Q: What does r²SCAN+rVV10 give for Cl8 Tl2 W1 [C2/m, No. 12]?
A: The number of 6s electrons per thallium atom in filled states is 1.9, the Tl 6s-band center vs. VBM (occupied states) is -3.44 eV, the number of 6p electrons per thallium atom in filled states is 0.8, the number of 5d electrons per tungsten atom in filled states is 4.2, the number of 3p electrons per chlorine atom in filled states is 5.3 and the Cl 3p-band center vs. VBM (occupied states) is -3.25 eV.

Q: What does r²SCAN give for Al3 As1 V12 [Pmmm, No. 47]?
A: The number of 3d electrons per vanadium atom in filled states is 4.0, the E_F-referenced center of mass of the occupied V 3d partial DOS is -1.44 eV, the number of 3p electrons per aluminum atom in filled states is 2.6, the E_F-referenced center of mass of the occupied Al 3p partial DOS is -2.57 eV, the number of 4s electrons per arsenic atom in filled states is 1.5 and the E_F-referenced center of mass of the occupied As 4s partial DOS is -12.50 eV.

Q: What does r²SCAN give for CrVO4-type InPO4 [Cmcm]?
A: The number of 2p electrons per oxygen atom in filled states is 5.0 and the O 2p-band center vs. VBM (occupied states) is -2.59 eV.

Task: estimate the r²SCAN result for Al2 Ni2 Pd1 Pt1 Ti2 [P-4m2, No. 115].
Answer: number of 5d electrons per platinum atom in filled states 8.9, E_F-referenced center of mass of the occupied Pt 5d partial DOS -4.68 eV, number of 3p electrons per aluminum atom in filled states 2.6 and E_F-referenced center of mass of the occupied Al 3p partial DOS -3.77 eV

Task: estimate the r²SCAN result for Ca8Sb4H2O [I4/mmm].
Answer: number of 5s electrons per antimony atom in filled states 1.8, Sb 5s-band center vs. VBM (occupied states) -8.45 eV, number of 5p electrons per antimony atom in filled states 5.0, Sb 5p-band center vs. VBM (occupied states) -1.49 eV, number of 2p electrons per oxygen atom in filled states 5.4 and O 2p-band center vs. VBM (occupied states) -3.83 eV

Task: estimate the r²SCAN result for B1 C2 V4 [Cmcm, No. 63].
Answer: number of 3d electrons per vanadium atom in filled states 3.8, E_F-referenced center of mass of the occupied V 3d partial DOS -2.79 eV, number of 2p electrons per boron atom in filled states 2.7, E_F-referenced center of mass of the occupied B 2p partial DOS -3.18 eV, number of 2p electrons per carbon atom in filled states 3.3 and E_F-referenced center of mass of the occupied C 2p partial DOS -4.55 eV

Task: estimate the r²SCAN result for Sr2Pt4GaAl3 [P-4m2].
Answer: number of 3p electrons per aluminum atom in filled states 2.2 and E_F-referenced center of mass of the occupied Al 3p partial DOS -3.37 eV

Task: estimate the r²SCAN result for Pt4 Rh1 Y1 [Cmmm, No. 65].
Answer: number of 4d electrons per yttrium atom in filled states 1.9, E_F-referenced center of mass of the occupied Y 4d partial DOS -3.13 eV, number of 5d electrons per platinum atom in filled states 8.9, E_F-referenced center of mass of the occupied Pt 5d partial DOS -3.54 eV, number of 4d electrons per rhodium atom in filled states 8.3 and E_F-referenced center of mass of the occupied Rh 4d partial DOS -2.55 eV

Q: What does r²SCAN give for TiZn2In [P4/mmm]?
A: The number of 5p electrons per indium atom in filled states is 3.0 and the E_F-referenced center of mass of the occupied In 5p partial DOS is -3.37 eV.

Task: estimate the r²SCAN result for Nb5 Pd1 Pt4 [P4/mmm, No. 123].
Answer: number of 4d electrons per niobium atom in filled states 4.2, E_F-referenced center of mass of the occupied Nb 4d partial DOS -2.50 eV, number of 4d electrons per palladium atom in filled states 9.1, E_F-referenced center of mass of the occupied Pd 4d partial DOS -3.73 eV, number of 5d electrons per platinum atom in filled states 8.8 and E_F-referenced center of mass of the occupied Pt 5d partial DOS -4.23 eV

Q: What does r²SCAN+rVV10 give for Cl12 Mg5 Sn1 [C2/m, No. 12]?
A: The number of 5s electrons per tin atom in filled states is 2.0, the Sn 5s-band center vs. VBM (occupied states) is -4.45 eV, the number of 5p electrons per tin atom in filled states is 1.4, the number of 3p electrons per chlorine atom in filled states is 5.7 and the Cl 3p-band center vs. VBM (occupied states) is -3.02 eV.

Task: estimate the r²SCAN result for Bi5 Nb1 O15 Ti1 W1 [C2, No. 5].
Answer: number of 4d electrons per niobium atom in filled states 2.5, Nb 4d-band center vs. VBM (occupied states) -3.88 eV, number of 5d electrons per tungsten atom in filled states 3.1, W 5d-band center vs. VBM (occupied states) -4.75 eV, number of 2p electrons per oxygen atom in filled states 4.9 and O 2p-band center vs. VBM (occupied states) -2.61 eV